Compound, Symmetry, System, Theory, Result, experiment
Ba4AsBr5, "Immm, No. 71", -, MACE-MPA-0+D3(BJ) (machine-learned potential), bulk elastic modulus 23 GPa, -
Sr2AgCuAs2, P-6m2, -, CAM-B3LYP, theoretical widest DOS gap near the Fermi level EF 3.041 eV; theoretical energy of the lowest unoccupied state relative to the highest occupied state 3.041 eV, -
Al4Mo, "Cm, No. 8", "gallium at the aluminum position (Ga_Al) (site 6 of 7), on 1 of 24 sublattice sites", DFT (PBEsol), substitutional energy -0.04 eV, -
ordered Na0.5Li0.5BeAs, "P-3m1, No. 164", -, PET-OMAD-S+D3(BJ) (machine-learned potential), enthalpy of formation -0.40 eV per atom, -
IrCoSi4, "P4/mmm, No. 123", "copper at the iridium position (Cu_Ir), on 1 of 4 sublattice sites", r2SCAN meta-GGA, N(E) within ~0.4 eV of EF 0.258 states/eV per atom, -
PdPt2Sr4, "R-3m, No. 166", -, PET-OMat-S (machine-learned potential), arithmetic mean of the Voigt and Reuss shear moduli 18.03 GPa; isotropic Young's modulus in the Voigt–Reuss–Hill (VRH) scheme 46.84 GPa; second-order elastic constant C11 61.95 GPa; second-order elastic constant C12 27.47 GPa; second-order elastic constant C13 27.91 GPa; second-order elastic constant C33 58.55 GPa, -
ReB2-type RuB2, P63/mmc, -, SevenNet-l3i5 (machine-learned potential), enthalpy of formation -0.31 eV per atom, -
Si6CGe5, "C222, No. 21", "neutral oxygen at an interstitial site (O_i), cell size N_atoms = 24", DFT (PBEsol), theoretical widest DOS gap near the Fermi level EF 0.265 eV; theoretical energy of the lowest unoccupied state relative to the highest occupied state 0.265 eV, -
Al5Sb3Te3, "Pm, No. 6", "iodine at the tellurium position (I_Te) (2-fold site), on 1 of 9 sublattice sites", r2SCAN meta-GGA, substitutional energy 0.69 eV, -
HfO2, P42/nmc, "(100) surface, 3.6 Å film", r2SCAN meta-GGA, electron affinity (EA) 1.97 eV, HfO2 (phase not stated): electron affinity = 2.7 eV
In6Mg6Sr, "C2/m, No. 12", "neutral indium self-interstitial (In_i), relative to the pure elements, supercell of 26 atoms", PET-OMat-S (machine-learned potential), formation enthalpy 0.95 eV, -
Ti2PtPdGa2, P-6m2, -, SCAN, enthalpy of formation -0.90 eV per atom, -
NiCo8Fe2Mn(010), "Cmm2, No. 35", 5.2 Å thick layer, DFT (PBEsol), avg. NN distance rNN 2.432 Å; vertical distance between the film's topmost and bottommost nuclei 3.781 Å; shortest interatomic distance d_min 2.411 Å, -
Y3PS2, "P-3m1, No. 164", -, DFT (PBEsol), lowest zone-center optical phonon frequency (negative if imaginary) 115.0 cm-1, -
Cd2MgS3(100), "Cmc21, No. 36", 18.4 Å thick layer, HSEsol+SOC, ionization potential (IP) 6.96 eV, -
Pt2Se3, "C2/m, No. 12", "neutral selenium self-interstitial (Se_i), cell size N_atoms = 30", HSE06+D3(BJ), N(E) within ~0.4 eV of EF 0.187 states/eV per atom, -